{"formula": "4H-SiC", "sg": "P63mc", "case": "Cl on C's site next to vanadium (V, which isn't a vacancy) on Si's site, 4H polytype, charge +1, spin 3/2, on the quasi-cubic site of C and the quasi-cubic site of Si, about Cs symmetry, nucleus: Cl with 3 Si at 2.24 to 2.55 Å and 1 V at 2.35 Å, part of the defect, 2.35 Å from the atom with the most spin", "xc": "DD-PBE0 on HSE06 geometries", "quadrupole coupling eQVzz/h of ³⁵Cl [MHz]": 15.3, "net spin on the atom (in its Voronoi cell) [electrons]": 0.062}
{"formula": "hexagonal GaN", "case": "N–As complex (N_i–As_N), net spin 0 μB at charge +3 and 1 μB at charge +2", "xc": "r²SCAN + one-dimensional multiphonon theory with HSE06 coupling", "remark": "it has rearranged away from the named sites; one charge is never the lowest (negative U); one vibration describes it poorly; from an extrapolated curve; near or past the s-wave limit, so it only shows fast capture; such values missed their lab check badly, and real capture can be far faster", "direct multiphonon capture cross-section at 300 K (electron capture at charge +3) [cm²]": 3.2e-13}
{"formula": "the gas-phase dissociative electron attachment e⁻ + YCl2(NHtBu) → YCl(NHtBu)⁻ + Cl", "xc": "PBE0-D3(BJ)//ωB97X-D3(BJ)", "remark": "not checked against measurements", "thermochemical threshold energy at 0 K [eV]": 4.32}
{"formula": "the reaction SiH3CH3* → CH3* + SiH3* on Si-terminated TaSi2(10-12) precovered with 9.2 Cl per nm²", "case": "1.53 nm² cell", "xc": "r²SCAN+rVV10//rev-vdW-DF2", "remark": "not checked against measurements; the surface itself rearranges; the layer rearranges into a higher form than its reference, and a lower one may exist; the layer has a lower arrangement that the search missed; may include a further rebuilding of the surface; the layer is metastable", "reaction energy (each species adsorbed separately) [eV]": 1.49}
{"formula": "*SiFN(CH3)2 decomposition to *N(CH3)2 + *SiF over the Ni/Si-terminated (010) facet of NiSi (lattice constants b < a < c)", "xc": "rev-vdW-DF2", "remark": "not checked against measurements", "reaction energy (each species adsorbed separately) [eV]": 0.16}
{"formula": "GaAlAs2 (P-4m2) with Si on 1.56% of the As sites (3.4×10²⁰ cm⁻³)", "case": "ordered alloy, periodic array of neutral dopants, at the undoped r2SCAN lattice, no spin-orbit coupling", "xc": "r²SCAN", "remark": "not checked against measurements", "computed band gap of the undoped host [eV]": 1.448}
{"formula": "AlN with dual cation substitution by Ga (8.33%) and Gd (8.33%) in the layered-hexagonal (h-BN-type) phase, layers held planar", "case": "stress-free, one quasi-random Al40Ga4Gd4N48 cell", "xc": "r²SCAN+rVV10", "mean Bader charge of Al [e]": 2.52, "mean Bader charge of Ga [e]": 1.70, "mean Bader charge of Gd [e]": 1.85, "mean Bader charge of N [e]": -2.39}
{"formula": "C", "sg": "Fd-3m", "case": "N–N complex (N_C–N_C), charge +1, spin 1/2, about D3d symmetry, nucleus: N with 3 C at 1.48 Å, part of the defect and with the most spin, mean of 2 alike", "xc": "HSE06", "isotropic ¹⁴N hyperfine coupling a [MHz]": 98.2, "axial ¹⁴N hyperfine coupling b (A∥ = a + 2b) [MHz]": 26.1, "quadrupole coupling eQVzz/h of ¹⁴N [MHz]": -3.19, "field-gradient asymmetry η": 0.00, "net spin on the atom (in its Voronoi cell) [electrons]": 0.428, "net s spin on the atom (in its PAW sphere) [electrons]": 0.037}
{"formula": "pristine tantalum (110) substrate", "case": "surface Ta atom (bonded to H and 10 Ta, and to C and Si of the adsorbate; 0.2 Å above the adsorbate-free surface's top heavy atom; one of 2 alike) beside reacted SiMe3Cl (split into C3H9Si (on Ta) and Cl (on Ta)), coverage 0.81 per nm²", "xc": "r²SCAN+rVV10", "remark": "other products may be lower", "bond length Ta-H [Å]": 2.17, "shortest bond length Ta-Ta [Å]": 2.79, "longest bond length Ta-Ta [Å]": 3.37, "bond length Ta-C (to the adsorbate) [Å]": 2.66, "bond length Ta-Si (to the adsorbate) [Å]": 2.79}
{"formula": "c-Si", "case": "Si–Sb complex (Si_i–Sb_Si), net spin 0 μB at charge +3 and 1 μB at charge +2, in a metastable form at charge +2", "xc": "HISS", "remark": "the pair isn't bound at some charges; such values missed their lab check", "relaxation energy (charge +3, from the geometry of charge +2) [eV]": 0.38, "Huang Rhys factor (charge +3, from the geometry of charge +2)": 19, "effective phonon energy (charge +3, along the +3/+2 configuration coordinate) [meV]": 20, "relaxation energy (charge +2, from the geometry of charge +3) [eV]": 0.25, "Huang Rhys factor (charge +2, from the geometry of charge +3)": 12, "effective phonon energy (charge +2, along the +3/+2 configuration coordinate) [meV]": 21}
{"formula": "fluorinated (-111) facet of m-HfO2 carrying 18.3 F per nm²", "case": "recoil ejection of F from the surface, kick 50° from the outward normal at a random open azimuth to the F atom, which has 1 F-Hf bond to the surface and is outermost, 1.31 nm² cell at 0 K, one trajectory after a recoil of 11.14 eV", "xc": "r²SCAN molecular dynamics", "magnetic moment within the F's atomic spheres (at 7.96 fs) [μB]": 0.00, "magnetic moment within the F's atomic spheres (at 18.35 fs) [μB]": 0.00, "magnetic moment within the F's atomic spheres (at 30.29 fs) [μB]": 0.00, "magnetic moment within the F's atomic spheres (at 43.11 fs) [μB]": 0.36, "magnetic moment within the F's atomic spheres (at 57.76 fs) [μB]": 0.44}
{"formula": "reaction [Ge(H2SiO4)(OH)4]²⁻ + H4SiO4 ⇌ [Ge(H3SiO4)2(OH)4]²⁻ in aqueous solution", "case": "ligand, in any protonation state: silicate", "xc": "PBE0-D3(BJ)/SMD//B3LYP-D4 with 12 explicit outer waters", "remark": "not checked against measurements, and ωB97M-V/SMD's mean absolute error on binding constants is 2.5 log units", "log10 of the equilibrium constant at 25 °C": 0.5}
{"formula": "the product complex of the gas-phase silylation SnCl2 + Si2Cl6 → Sn(SiCl3)Cl + SiCl4", "case": "singlet", "xc": "ωB97M-V//ωB97X-D3(BJ)", "remark": "not checked against measurements", "enthalpy at 298 K relative to the separated reactants [kJ/mol]": 2.5}
{"formula": "cubic Sc2O3", "case": "F substitutional on O, net spin 0 μB at charge +1 and 1 μB at charge 0", "xc": "r²SCAN", "remark": "from an extrapolated curve; such barriers missed their lab check, and real ones can be far lower", "classical capture barrier from the configuration-coordinate curves (electron capture at charge +1) [eV]": 0.26, "Marcus capture barrier (electron capture at charge +1) [eV]": 0.27, "Marcus capture barrier (hole capture at charge 0) [eV]": 2.43}
{"formula": "the reaction N2O* → NO* + N* on Ru(0001) precovered with 9.8 CO per nm²", "case": "1.02 nm² cell", "xc": "RPBE//rev-vdW-DF2", "remark": "the barrier may be too high, as the path starts above the reactants' lowest state; the reactant is unbound in this method, so this means little", "activation barrier from the adsorbed reactant [eV]": 0.62}
{"formula": "reaction Hf(N(CH3)2)2(NH3)(Cp)* → Hf(N(CH3)2)2(NH2)(Cp)* + H* on Hf/N-terminated HfN(100)", "xc": "optB88-vdW//rev-vdW-DF2", "remark": "the same calculation in rev-vdW-DF2 missed its lab check; the barrier may be too low, as DFT didn't follow the whole path", "activation barrier from the adsorbed reactant [eV]": 0.86}